diamond cubic Si (Fd-3m, no. 227), Pd_Si-H_i, charge 0, spin 1/2, about C1 symmetry, nucleus: Si with 4 Si at 2.35 to 2.36 Å, 3.85 Å from the atom with the most spin by DD-PBE0 on HSE06 geometries → net spin on the atom (in its Voronoi cell) 0.027 electrons
4H-SiC (P63mc), Ti on Si's site, 4H polytype, charge -1, spin 1/2, on the quasi-cubic site of Si, about C1 symmetry, nucleus: Si with 4 C at 1.83 to 1.90 Å, 3.08 Å from the atom with the most spin, mean of 2 alike by r²SCAN on HSE06 geometries (remark: not fully relaxed; sensitive to the k-mesh) → net spin on the atom (in its Voronoi cell) 0.009 electrons